In vacancy with 3 added H atoms near the amorphous Al$_{2}$O$_{3}$/amorphous In$_{3}$GaZn$_{2}$O$_{8}$ interface, a-In$_{3}$GaZn$_{2}$O$_{8}$ side of interface 1, d = 2.3 Å | r²SCAN (remark: one site in one model; not checked against measurements) | energy required to remove 3 H as free atoms, with the charge staying at 0: 13.58 eV | E$_{b}$ relative to 3 free H atoms (positive if bound), E$_{F}$ at midgap of a-In$_{3}$GaZn$_{2}$O$_{8}$: 13.58 eV
an isolated pair of neutral He and Si atoms, lowest electronic state found, head-on collision, by centre-of-mass energy | scalar-relativistic LDA (remark: not checked against measurements) | internuclear separation at closest approach for E = 1 eV: 1.444 angstrom | internuclear separation at closest approach for E = 3 eV: 1.209 angstrom | internuclear separation at closest approach for E = 10 eV: 0.963 angstrom | internuclear separation at closest approach for E = 30 eV: 0.749 angstrom | internuclear separation at closest approach for E = 100 eV: 0.520 angstrom | internuclear separation at closest approach for E = 300 eV: 0.3153 angstrom
V_O with added S near the a-HfO$_{2}$/a-In$_{2}$O$_{3}$ interface, a-HfO$_{2}$ side of interface 1, d = 1.0 Å | HISS (remark: one site in one model; not checked against measurements) | E$_{b}$(S) at constant q = +1 (vs. free S atom, E$_{b}$ > 0 means bound): 3.23 eV | E$_{b}$(S) at constant q = 0 (vs. free S atom, E$_{b}$ > 0 means bound): 5.72 eV
wurtzite aluminum nitride, point defect Si$_{\mathrm{Al}}$, charge 0, spin 1/2, about Cs symmetry, nucleus: N with 1 Si at 1.80 Å and 3 Al at 1.90 to 1.94 Å, 1.8 Å from the atom with the most spin, mean of 2 alike | PBEsol on HSE06 geometries (remark: this charge is never the stable one) | isotropic part of the nitrogen-14 hyperfine tensor: 47.6 MHz | ¹⁴N anisotropic hyperfine constant b (A∥ = a + 2b): 1.73 MHz | e²Qq/h (¹⁴N): 0.93 MHz | Voronoi spin population of the atom: 0.060 electrons
clean (0001) surface of cobalt, reaction Hf(NMe2)4 → C8H23HfN4* + H* (by C-H scission; Hf(NMe2)4 = tetrakis(dimethylamido)hafnium) at a full inhibitor layer of butanethiol (bound by BuSH → C4H9S* + ½ H2; 6.1 per nm²), 1.47 nm² supercell, gas pressure 10 Pa | transition-state theory on rev-vdW-DF2//r2SCAN+rVV10 (remark: not checked against measurements; a surface atom is drawn up, over an unknown barrier; from a constrained structure, not a true saddle; with estimated vibrations) | log10 of the forward rate constant from the adsorbed state (s⁻¹) at 250 °C: -42.3
pristine ruthenium (0001) substrate, Ti atom (bonded to 4 N, and to Ru of the surface) of intact adsorbed Ti(NMe2)4, coverage = 0.99/nm2 | PBEsol ΔSCF on r2SCAN+rVV10 geometries (remark: not checked against measurements; less sure for a transition metal in a compound) | core-level Ti 2p3/2 binding-energy shift (relative to Ti bonded to 4 N in gaseous Ti(NMe2)4, after adding the adsorbate-free surface's work function): -0.26 eV
aniline adsorbed on bare monoclinic WO3(001), adsorbed without dissociation, 0.92/nm² | ωB97M-V//r2SCAN+rVV10 | binding energy to the surface (negative if bound): -1.62 eV
α-cristobalite SiO$_{2}$(101) surface with 4.9 single silanols/nm², etch step (*O)3Ge(OH) + HF(g) → (*O)3GeF + H2O(g) (HF replacing OH; Ge in place of the reacting Si atom), cell area 1.63 nm² | transition-state theory on HSE06-D3(BJ)//r2SCAN+rVV10 (remark: r2SCAN+rVV10 missed its lab check on barriers) | common logarithm of the rate in s⁻¹ per empty site for crossing the barrier from the gas at 1 Torr and 25 °C: -4.0 | common logarithm of the rate in s⁻¹ per empty site for crossing the barrier from the gas at 1 Torr and 250 °C: -1.4 | common logarithm of the rate in s⁻¹ per empty site for crossing the barrier from the gas at 1 Torr and 600 °C: 0.1 | common logarithm of the rate coefficient in s⁻¹ for crossing the barrier from the adsorbed state at 25 °C: -3.5 | common logarithm of the rate coefficient in s⁻¹ for crossing the barrier from the adsorbed state at 250 °C: 3.3 | common logarithm of the rate coefficient in s⁻¹ for crossing the barrier from the adsorbed state at 600 °C: 6.9
diamond cubic Si (space group Fd-3m), Nb on Si's site, charge -1, 2 unpaired electrons, no free-carrier scattering, 1e20 defects/cm³ | HSE06 (partly with r2SCAN force constants) + T-matrix and Boltzmann transport (remark: the same calculation in r2SCAN missed its lab check on dopants that give free carriers; leaves out scattering by the defect's spin or reorientation; from a small supercell, whose images affect the defect strongly) | mode-averaged phonon-defect scattering rate at ν = 1 THz: 0.43 ns⁻¹ | mode-averaged phonon-defect scattering rate at ν = 1.5 THz: 3.4 ns⁻¹ | mode-averaged phonon-defect scattering rate at ν = 2 THz: 57 ns⁻¹ | mode-averaged phonon-defect scattering rate at ν = 3 THz: 83 ns⁻¹ | mode-averaged phonon-defect scattering rate at ν = 4 THz: 200 ns⁻¹ | mode-averaged phonon-defect scattering rate at ν = 6 THz: 130 ns⁻¹
ZrO$_{2}$:Si (polar orthorhombic, Pca2_1) with Si on 3.12% of cation sites and 3.12% of O sites vacant, the vacancies uncompensated, no applied stress, random alloy modelled by one Zr$_{31}$SiO$_{62}$ SQS, single-domain, axis convention: 1 the longest axis, 3 parallel to P on the fluorite-referenced branch | r²SCAN (remark: not checked against measurements) | stiffness coefficient C44: 80 GPa | stiffness coefficient C55: 73 GPa | stiffness coefficient C66: 103 GPa
monoclinic hafnium oxide, point defect Ti$_{\mathrm{i}}$, spin-polarized, total moment 0 μB at charge state 0 and 1 μB at charge state -1 | r²SCAN (remark: the spin is unsure; a lower electronic state was found; the host also self-traps holes; such values missed their lab check) | photoluminescence linewidth at 0 K for recombination of a valence-band hole with the defect in charge state -1: 0.40 eV
H at an interstitial site in amorphous InGaZnO$_{4}$ formed by cooling at 270 K/ps, independent structural model 7 with 168 atoms | HSE06 (relaxed in HSE06) + transition-state theory with r2SCAN prefactors (remark: a learned potential made the glass; the activation energy is too high, to judge by measurements) | log10 of the defect diffusion coefficient in cm²/s for charge state +1 at 100 °C: -18.0 | log10 of the defect diffusion coefficient in cm²/s for charge state +1 at 200 °C: -14.3 | log10 of the defect diffusion coefficient in cm²/s for charge state +1 at 300 °C: -11.9 | log10 of the defect diffusion coefficient in cm²/s for charge state +1 at 400 °C: -10.2
the gas-phase dissociation Y(MeCp) → Y + MeCp | r2SCAN-D4//ωB97X-D3(BJ) (remark: not checked against measurements; a ground state's spin is unsure; an atom's spin-orbit lowering may be too small) | dissociation energy at 0 K: 3.61 eV
C2H4 adsorbed on hydroxylated α-Al2O3(0001), with 15.3 bridging OH per nm², coverage 0.73 per nm², intact | RPBE-D3//r2SCAN+rVV10 (remark: not checked against measurements) | binding energy to the surface (negative if bound): -0.36 eV
zinc-blende GaAs (space group F-43m), Re on Ga's site, net spin 1 μB at charge +1 and 0 μB at charge 0 | HISS (remark: this method missed its lab check) | trap level E$_{t}$ − E$_{v}$ (+/0): 0.38 eV | donor ionization energy (+/0): 1.34 eV
gas-phase dissociative electron attachment e⁻ + Fe(allyl)2 → Fe(allyl)⁻ + allyl | B2GP-PLYP-D3(BJ)//ωB97X-D3(BJ) (remark: not checked against measurements; an electronic state is unsure) | thermodynamic threshold energy at 0 K: 2.91 eV
near-interface V_N, Si$_{3}$N$_{4}$ on the polar faces of Al$_{0.25}$Ga$_{0.75}$N, a-Si$_{3}$N$_{4}$/Al$_{0.25}$Ga$_{0.75}$N(000-1) N-face, interface 2, 5.3 Å into the a-Si$_{3}$N$_{4}$, site bonded to 3 Si | TASK (remark: one site in one model; includes a wider rearrangement of the stack; not converged with the cell's size; the same calculation in HSE06 missed its lab check) | effective Hubbard correlation energy U of the defect at charge +2: -0.33 eV
a free-standing (-111) film of 6 cation layers cut from monoclinic (P21/c) ZrO2, bare, doped with 1 Al for Zr and 1 interstitial H per 44 Å² cell, dopants in the second cation layer | r2SCAN+rVV10 (remark: not checked against measurements) | ECN_av(Al): 5.6 | mean Al–ligand bond length: 1.939 angstrom | mean Al Bader charge: 2.52 e | d$_{min}$(Al–H): 2.28 angstrom | mean bond-vector change far from the dopant atoms: 0.02 angstrom
wz-GaN:Mg,Ti with 4.17% Mg and 4.17% Ti as percentages of all cation sites, zero external stress, random alloy modelled by one Ga$_{44}$Mg$_{2}$Ti$_{2}$N$_{48}$ SQS | r2SCAN+rVV10 | Bader charge of Ga (average): 1.67 e | Bader charge of Mg (average): 1.70 e | Bader charge of Ti (average): 2.05 e | Bader charge of N (average): -1.68 e
a shorted capacitor of wurtzite Al0.67Sc0.33N (0001) between Pt(111) electrodes, 8 cation planes thick, ordered alloy with zigzag chains of the rarer cation, fcc Pt strained to fit the film, single domain, with 1 N added for each outermost cation at its top interface | TASK on r2SCAN+rVV10 geometries (remark: not checked against measurements; an interface reacted; such voltages were far off in lab checks, mostly with the wrong sign) | built-in bias V$_{bi}$ (TE minus BE electron barrier, D = 0): 0.06 V
rutile tin dioxide, point defect Ce$_{\mathrm{Sn}}$, Δμ$_{i}$ = 0 for all elements, relative to the elemental phases | rev-vdW-DF2 with HSE06 band edges (remark: not checked against measurements) | ΔH$_{f}$ (E$_{F}$ = E$_{VBM}$ + E$_{g}$/2): -3.76 eV | q minimizing the formation energy E$_{f}$(q) at E$_{F}$ = E$_{g}$/2 above the VBM: 0.00 e
Rh(acac)(CO)2 adsorbed on Al/Rh-terminated RhAl(110), acac: acetylacetonate | optB88-vdW//rev-vdW-DF2 (remark: the same calculation in rev-vdW-DF2 missed its lab check) | ΔE$_{ads}$ (negative for stable adsorption): -2.69 eV | formation energy taking Rh(s), CH$_{4}$(g), H$_{2}$O(g) and H$_{2}$(g) as the reference states: 6.66 eV
clean C54 TiSi$_{2}$(001) surface, O atom (bonded to H and C, and to Ti of the surface) of intact adsorbed EtOH, coverage = 0.64/nm2 | r2SCAN ΔSCF on r2SCAN+rVV10 geometries (remark: its lab check passed, but had no case like this; the thin slab distorts; the surface is metastable, as it has a lower form) | Fermi-referenced O 1s XPS binding energy calibrated to a single measured peak: 534.17 eV
Cu cluster of 6 atoms on β-Si$_{3}$N$_{4}$(10-10) carrying 4.5 NH$_{2}$/nm² and 4.5 NH/nm², lowest-energy structure found, unreacted with the surface | GGA-PBEsol (remark: the same calculation in r2SCAN+rVV10 missed its lab check; may include a change of the surface itself) | −E$_{form}$ per atom of the adsorbed cluster, relative to isolated adatoms (positive = stable): 1.54 eV | binding energy of one atom to the rest of the adsorbed cluster, relative to an isolated adatom (positive if bound): 2.14 eV